transition-state theory with Eckart tunneling on r²SCAN-D4//ωB97X-D3(BJ) run on gas-phase ligand-exchange reaction MoOCl4 + GeH4 → MoH(O)Cl3 + GeH3Cl (remark: not checked against measurements) finished: log₁₀[k_∞(100 °C)/(cm³ molec⁻¹ s⁻¹)] = -26.7, log₁₀[k_∞(200 °C)/(cm³ molec⁻¹ s⁻¹)] = -23.9, log₁₀[k_∞(300 °C)/(cm³ molec⁻¹ s⁻¹)] = -21.9, log₁₀[k_∞(400 °C)/(cm³ molec⁻¹ s⁻¹)] = -20.6
transition-state theory with Eckart tunneling on r²SCAN-D4//ωB97X-D3(BJ) run on gas-phase abstraction reaction of Cl atoms with Pt(CH3)2(CO)2 to give Pt(CH2)(CH3)(CO)2 and HCl (remark: not checked against measurements; overstated, as the saddle lies below the reactants) finished: log₁₀[k_∞(100 °C)/(cm³ molec⁻¹ s⁻¹)] = -9.4, log₁₀[k_∞(200 °C)/(cm³ molec⁻¹ s⁻¹)] = -9.4, log₁₀[k_∞(300 °C)/(cm³ molec⁻¹ s⁻¹)] = -9.3, log₁₀[k_∞(400 °C)/(cm³ molec⁻¹ s⁻¹)] = -9.3
transition-state theory with Eckart tunneling on PBE0-D3(BJ)//ωB97X-D3(BJ) run on gas-phase oxidative addition Rh(EtCp)(CO) + H2O → RhH(EtCp)(OH)(CO) (remark: the same calculation in ωB97M-V missed its lab check on rates; may be far slower at low pressure) finished: log₁₀[k_∞(100 °C)/(cm³ molec⁻¹ s⁻¹)] = -15.9, log₁₀[k_∞(200 °C)/(cm³ molec⁻¹ s⁻¹)] = -15.6, log₁₀[k_∞(300 °C)/(cm³ molec⁻¹ s⁻¹)] = -15.3, log₁₀[k_∞(400 °C)/(cm³ molec⁻¹ s⁻¹)] = -15.1
transition-state theory with Eckart tunneling on ωB97M-V//ωB97X-D3(BJ) run on homogeneous gas reaction WO2Cl2 + GeH3 → WO2Cl + GeH3Cl (abstraction route) (remark: not checked against measurements; strong spin-orbit coupling is left out) finished: log₁₀[k_∞(100 °C)/(cm³ molec⁻¹ s⁻¹)] = -15.7, log₁₀[k_∞(200 °C)/(cm³ molec⁻¹ s⁻¹)] = -15.2, log₁₀[k_∞(300 °C)/(cm³ molec⁻¹ s⁻¹)] = -14.9, log₁₀[k_∞(400 °C)/(cm³ molec⁻¹ s⁻¹)] = -14.6